Computed values

(0001)-oriented α-Al2O3 with a hydroxylated surface (15.3 bridging OH sites/nm²), band of the O-H stretch of hydrogen-bonded OH bonded to two Al and Hf (the higher in wavenumber of 2 such; one mode per cell) at the reacting site after the step O-H* + Hf(OMe)4 → O-Hf(OMe)3* + MeOH, 1.4 nm² surface cell
functional: rev-vdW-DF2
remark: such values missed their lab check in r2SCAN+rVV10; the product may have lower forms
harmonic normal-mode frequency: 3583 1/cm

interstitial H near the interfaces of the Si(110)/SiO2/HfO2 stack, 1.2 Å into the Si from interface 1, the upper (110) face of Si against SiO2, bonded to 1 O at charge +1, bonded to 1 Si at charge -1, Fermi level at the VBM of Si, against H2 molecules
functional: r2SCAN
remark: one site in one model; its depth differs with its charge; not checked against measurements
formation energy (q = +1): 0.48 eV
formation energy (q = -1): 1.54 eV

fully OH-capped 4H-SiC(0001) surface, one OH per topmost Si, ordered monolayer of the aminosilane C16H37NSi (O-H* + R-SiMe2(NMe2) → O-SiMe2R* + HNMe2, R = dodecyl), 1-molecule cell, 3.05 molecules/nm²
functional: BEEF-vdW on rev-vdW-DF2 geometries
remark: this kind of calculation missed its lab check; on the hexagonally stacked one of this polytype's two terraces; such changes were mostly too negative; the uncoated slab has two close forms, which differ in work function; the reference surface relaxed to a lower form
work function shift ΔΦ on coating (vacuum-level step, excluding band bending): -0.40 eV

rutile titanium dioxide (P4_2/mnm), Ga_Ti–Al_Ti complex, charge -1, spin 1/2, about C1 symmetry, nucleus: O with 1 Al at 1.96 Å, 1 Ga at 2.06 Å and 1 Ti at 2.19 Å, with the most spin
functional: r²SCAN on HSE06 geometries
remark: this charge is never the stable one; in a test radical the isotropic part was over 25% off the all-electron value
Fermi contact hyperfine coupling a_iso of ¹⁷O: -99.1 MHz
axial component of the ¹⁷O hyperfine tensor, (A∥ − A_iso)/2: -119 MHz

bare Rh(111) surface, ordered monolayer of the phosphonic acid C18H39O3P (R-PO(OH)2 → RPO3* + H2, R = octadecyl), 1-molecule cell, 4.02 molecules/nm²
functional: r²SCAN+rVV10 on rev-vdW-DF2 geometries
remark: this kind of calculation missed its lab check; such changes were mostly too negative
work function difference (coated minus uncoated): -0.92 eV

clean Ru(0001) surface, band of the bend of CH bonded to two C, Pt and Ru (the highest in wavenumber of 8 such; one mode per cell) at the reacting site after the step Pt(MeCp)Me3 → C9H15Pt* + H* (Pt(MeCp)Me3 dissociates at a C-H bond of the ring's methyl), 1.0 nm² surface cell
functional: r²SCAN+rVV10
remark: not checked against measurements; the product may have lower forms
out-of-plane IR intensity per cell: 1.3 km/mol

elementary step MoO2Br2(ads) + SiI3(ads) → MoO2Br(ads) + SiBrI3(ads) on Mo/Si-terminated tetragonal MoSi2(110)
functional: RPBE//rev-vdW-DF2
remark: a much lower path may exist
ΔE‡ from the separately adsorbed reactants: 1.26 eV

CN adsorbed on Al/Co-terminated CoAl(110) precovered with 6.6 AlCl per nm², 0.91 nm² cell
functional: rev-vdW-DF2
remark: an adsorbed state may be short-lived
q_ads (Bader): -0.97 e
adsorbate-induced work function change: 0.08 eV
highest harmonic vibrational frequency of the adsorbate: 1834 1/cm

zirconium nitride (Fm-3m), free-standing 2.98 nm thick (100) film, conduction along [011] at 300 K, 13 atomic planes thick
functional: r2SCAN
remark: not checked against measurements
conductance per unit width in the ballistic limit: 39.4 G₀/nm
ballistic conductance per unit cross-sectional area: 1.03 ×10¹⁵ S/m²
ballistic conductance per unit area normalised by its bulk value: 0.909
(σ/τ)/(σ/τ)_bulk at equal constant τ: 0.831

V_O plus 2 N replacing 2 neighboring O, near the a-HfO2/a-In2O3 heterointerface, 6.5 angstroms inside the In2O3 (amorphous) from interface 1
functional: HSE06
remark: one site in one model; involves a charge at which two N have bonded as N2 or its anion; the defect moves or rebonds away from this site
net spin moment, q = +4: 0.00 μB

rhombohedral antimony telluride (R-3m), Fe_i
functional: HSE06
remark: an unsure finite-size correction; a lower state may be missing; spin-orbit coupling matters here, and is left out; less sure for a partly filled d or f shell; this method missed its lab check
transition level ε(2+/+) measured from the VBM: 0.41 eV
transition level ε(2+/+) measured down from the CBM: 0.06 eV

germanium, P_i, -1 charge state, 1 × 10²⁰ defects per cm³, excluding phonon scattering by free carriers
functional: r²SCAN + T-matrix and Boltzmann transport
remark: this method missed its lab check on dopants that give free carriers; rough, as its electronic state depends on the k-points; rough, as an atom is too loosely held to be harmonic; sensitive to a small gap between the defect's levels
κ_L at 200 K: 48.4 W/mK
κ_L at 400 K: 27.4 W/mK
κ_L at 600 K: 19.4 W/mK

Ga vacancy with added 3 H near the interface of Al2O3 on GaN(0001), at a depth of 3.4 Å in GaN, measured from interface 1 between its Ga face (0001) and Al2O3
functional: HSE06
remark: one site in one model
net spin moment, q = +2: 0.00 μB

reaction Al(iPr-amd)Cl2* → Al(iPr-amd)Cl* + Cl* on Al/Cu-terminated θ-CuAl2(101), iPr-amd: N,N'-diisopropylacetamidinate
functional: rev-vdW-DF2
remark: this method missed its lab check
activation energy from the adsorbed reactant: 0.10 eV
transition-state energy referenced to the vapor-phase reactant: -1.03 eV

GaN(10-10) with one OH on each top Ga and one H on each top N, after 1.0 OH per nm² are replaced by F, reaction OH(surface) + 1/2 F2(g) → F(surface) + 1/2 O2(g) + 1/2 H2(g), 0.99 nm² supercell
functional: rev-vdW-DF2//r²SCAN+rVV10
remark: not checked against measurements
mean energy of reaction for building up this coverage from zero: -0.51 eV

nickel monoaluminide (Pm-3m), vacancy-assisted lanthanum migration, occupying the Al lattice site, associated with a missing Al atom
functional: optB86b-vdW on r²SCAN geometries
remark: the same calculation in r2SCAN missed its lab check
diffusion activation energy at constant vacancy concentration: 1.07 eV

indium gallium oxide (amorphous, 2 In per 1 Ga), O atom (bonded to 3 In; 3.62 Å from the defect) at an O vacancy (charge +2; the missing O was bonded to 2 In and 1 Ga; nearest metals Ga at 2.1 Å, In at 2.3 Å, In at 2.4 Å, In at 3.4 Å and In at 3.6 Å)
functional: HSE06 on r²SCAN geometries
remark: such values missed their lab check; a learned potential made the glass
nuclear quadrupole coupling constant C_Q of ¹⁷O: 5.92 MHz

hydroxylated (-111) surface of monoclinic HfO2 with 2.3 terminal OH/nm² and 2.3 bridging OH/nm², band of the antisymmetric C-H stretch of CH2 bonded to two C (mixed with the antisymmetric C-H stretch of CH2 bonded to C and Si; one mode per cell) at the reacting site after the step O-H* + Si(nPr)Cl3 → O-Si(nPr)Cl2* + HCl, 1.3 nm² surface cell
functional: rev-vdW-DF2
remark: not checked against measurements; the product may have lower forms
out-of-plane IR intensity per cell: 0.4 km/mol

β-ZrF4(-111) slab, ligand transfer F* + SOCl2 → Cl* + SOFCl, which hands Cl to a top Zr atom (originally bonded to 6 F), 1.80 nm² supercell
functional: rev-vdW-DF2//r²SCAN+rVV10
remark: r2SCAN+rVV10 missed its lab check on barriers; the barrier may be largely the molecule's release from another site
barrier height measured from the adsorbed state: 1.31 eV
E_TS − E_separated reactants: 0.81 eV
E_TS − E_products(ads): -0.03 eV

first intermediate in the aqueous cleavage of the Sn-O bond of Sn(OH)3-OSn(OH)3 (a cluster model of SnO2) by oxalic acid, 3 further explicit waters, etchant at 1 mol/L, a path on which the metal first binds the new group; at this point: with the bond whole and a new group other than water on the metal
functional: ωB97M-V/SMD//B3LYP-D4
Sn–O(leaving group) Wiberg bond index: 0.42
IAO charge q(O) of the leaving atom: -0.85 e

loss of one H atom from adsorbed CH3CH2CH2CH2 to the Co/Si-terminated CoSi2(110) surface, leaving CH3CH2CH2CH* and H*
functional: harmonic transition-state theory on r²SCAN+rVV10//rev-vdW-DF2
remark: the same calculation in rev-vdW-DF2 missed its lab check on barriers; the barrier may be too low, as DFT didn't follow the whole path
log10(k_1/s⁻¹), forward step, T = 200 °C: 8.2
log10(k_1/s⁻¹), forward step, T = 300 °C: 9.0
log10(k_1/s⁻¹), forward step, T = 400 °C: 9.6
log₁₀(k_−1/s⁻¹), reverse step, per site with θ = 1 for each reacting adsorbate, T = 300 °C: 7.2

reaction Ru(chd)(CO)3* → Ru(chd)(CO)2* + CO* on Al-terminated RuAl(100) precovered with 1.9 CH3CH(CH2)CH3 per nm², 1.61 nm² cell, chd: 1,3-cyclohexadiene
functional: rev-vdW-DF2
remark: this method missed its lab check on clean surfaces' barriers; DFT didn't follow the whole path
activation energy from the adsorbed reactant: 0.38 eV
transition-state destabilisation relative to the clean surface, both energies referenced to the gas (positive = less stable): -0.18 eV

clean Mo(110) surface, O atom (in C11H10Co2O5; bonded to C, and to 2 Mo of the surface) of the adsorbed product of the step CCTBA → CO* + C11H10Co2O5* (CCTBA dissociates at its Co-C bond), surface coverage 0.89 nm⁻²
functional: r²SCAN ΔSCF on r²SCAN+rVV10 geometries
remark: its lab check passed, but had no case like this; the product may have lower forms
BE(O 1s) relative to the Fermi edge with single-line experimental calibration: 531.27 eV

α-cristobalite SiO2(101) surface with 4.9 single silanol groups per nm², band of the O-H stretch of weakly hydrogen-bonded OH bonded to Si (the lower in wavenumber of 2 such; one mode per cell) at the reacting site after the step O-SiMe3* + [AlMe2(OiPr)]2 → O-Al2Me3(OiPr)2* + SiMe4 (earlier: SiMe3(NMe2) binds at O-H and loses NMe2 as HNMe2), 1.6 nm² surface cell
functional: rev-vdW-DF2
remark: the product may have lower forms
mean length of the bonds involved in the stretch: 0.977 angstrom

the reaction C6H6* → cyclo[CCHCHCHCHCH]* + H* on Ir(100)
functional: rev-vdW-DF2
C-H bond length in the transition state (breaking bond): 1.55 angstrom
imaginary frequency of the transition state (magnitude, rigid slab): 844 1/cm
Q_ads^TS (Bader, net): -0.17 e
ZPVE correction to the forward barrier height: -0.17 eV

boron phosphide layer on MoSSe (S bottom, Mo middle, Se top) in AbA Ba stacking, stacking written from the bottom layer up, anion sites capitalized, lattice mismatch fully accommodated by strain
functional: r²SCAN+rVV10
remark: not checked against measurements
vdW gap d_vdW (atomic plane to atomic plane): 3.629 angstrom
potential step (top vacuum minus bottom vacuum): 827.6 mV
interlayer shear phonon frequency with the layers treated as rigid: 12.1 1/cm
wavenumber of the rigid-layer breathing mode: 51.1 1/cm
interlayer charge transfer (electrons moved from the lower to the upper layer): -4.04 ×10¹² cm⁻²

gaseous MoH(CH2CHCHCH2)2(SiHCl2)
functional: ωB97X-D3(BJ)
electric dipole moment: 4.75 D

bixbyite In2O3 (Ia-3), W on In's site next to Zn on In's site, charge +2, on the In site with 6 O at 2.13 to 2.23 Å
functional: r2SCAN
remark: such values missed their lab check, which had only other elements
In 3d E_B(defective) − E_B(pristine) in the initial-state picture for an atom 2.9 Å from the defect centre: 0.86 eV
In 3d E_B(defective) − E_B(pristine) in the initial-state picture for an atom 3.1 Å from the defect centre: 0.73 eV
In 3d E_B(defective) − E_B(pristine) in the initial-state picture for an atom 3.8 Å from the defect centre: 0.49 eV
In 3d E_B(defective) − E_B(pristine) in the initial-state picture for an atom 4.3 Å from the defect centre: 0.41 eV
In 3d E_B(defective) − E_B(pristine) in the initial-state picture for an atom 4.9 Å from the defect centre: 0.86 eV

the aqueous cleavage of the Si-Ge bond of SiH2-Ge on an edge of a ten-atom cage cut from silicon and capped with H, as on a (100) face, with Si elsewhere (a cluster model of SiGe) by F⁻, 3 further explicit waters, etchant at 1 mol/L, associative path
functional: ωB97M-V/SMD//B3LYP-D4
remark: this method missed its lab check; no saddle was found, so a constrained structure stands in for it
Gibbs energy of the Si–Ge cleavage transition state (TS2) at 25 °C measured from the reactants at infinite separation: 60.6 kJ/mol

(0001)-oriented β-Si3N4 with 6.0 NH2 and 6.0 NH surface species per nm², band of the symmetric N-H stretch of weakly hydrogen-bonded NH2 bonded to Si (one mode per cell) at the reacting site after the step N-H* + Hf(NEtMe)4 → N-Hf(NEtMe)3* + HNEtMe, 1.5 nm² surface cell
functional: r²SCAN+rVV10
remark: such values missed their lab check in r2SCAN+rVV10; the product may have lower forms; rough for a hydrogen-bonded group
Morse-estimated fundamental ν_01: 3342 1/cm

amorphous In-Ga-Zn oxide (In:Ga:Zn = 1:1:4), O atom (neighbours Zn at 1.93 Å (which has 4 O), Zn at 2.04 Å (5 O), Zn at 2.05 Å (5 O), Zn at 2.14 Å (5 O); 2.7 Å from the defect) at interstitial H (charge -1; as H on metal; nearest metals Zn at 1.6 Å, Zn at 1.8 Å, Zn at 2.7 Å, Zn at 3.0 Å and Ga at 3.1 Å)
functional: LAK ΔSCF on r²SCAN geometries
remark: not checked against measurements; a learned potential made the glass; usually not the lowest form at this charge; without the cell's charged background, about 0.2 eV higher per unit of positive charge
O 1s XPS binding energy shift vs. the mean over O atoms in the defect-free film: -1.23 eV

La2Si2O7 in the amorphous state, reaction La-O + NH3 → La-NH2 + H-O of one molecule with one La-O bond, reaction at the bond whose TS lies lowest of those examined
functional: rev-vdW-DF2 on r²SCAN+rVV10 geometries
remark: barely checked against measurements; a learned potential made the glass; probably about 0.2 eV too low, to judge by coupled cluster on molecules; the search is unsure in glasses with a metal; the attacked bond doesn't fully break
reaction barrier measured from the molecule's most stable state beside the bond: 1.04 eV